We ran HSE06 on a pair made of an oxygen vacancy defect and hafnium-site lanthanum in monoclinic HfO$_{2}$ [P2$_{1}$/c] (charge +2, spin 1/2, on the O site with 3 Hf at a mean 2.08 Å, about C1 symmetry, nucleus: Hf with 7 O at 2.03 to 2.59 Å, 2.59 Å from the atom with the most spin) (remark: the isotropic part lacks core polarization) and found that its isotropic component of the ¹⁷⁷Hf hyperfine tensor is -4.24 MHz and its ¹⁷⁷Hf anisotropic hyperfine parameter b (A∥ = a + 2b) is 0.17 MHz. We ran DD-PBE0 on HSE06 geometries on oxygen-site carbon in monoclinic ordered Hf$_{0.5}$Zr$_{0.5}$O$_{2}$ [Pc] (polar orthorhombic phase, Hf and Zr in alternate (001) planes, charge +3, spin 1/2, on the O site with 2 Hf and 2 Zr at a mean 2.19 Å, about C1 symmetry, nucleus: Hf with 6 O at 2.03 to 2.29 Å and 1 C at 2.26 Å, 2.26 Å from the atom with the most spin) (remark: the isotropic part lacks core polarization) and found that its isotropic component of the ¹⁷⁷Hf hyperfine tensor is 40.9 MHz and its ¹⁷⁷Hf anisotropic hyperfine parameter b (A∥ = a + 2b) is 10.7 MHz. We ran DD-PBE0 on HSE06 geometries on an oxygen vacancy defect in hafnon (HfO$_{4}$Si) (charge -1, spin 1/2, about Cs symmetry, nucleus: Hf with 7 O at 2.11 to 2.26 Å, 3.36 Å from the atom with the most spin) (remark: hardly checked against measurements for such a metal; this charge is never the stable one; the orbital term is left out, and may be large; the isotropic part lacks core polarization) and found that its isotropic component of the ¹⁷⁷Hf hyperfine tensor is 70.2 MHz and its ¹⁷⁷Hf anisotropic hyperfine parameter b (A∥ = a + 2b) is 8.68 MHz.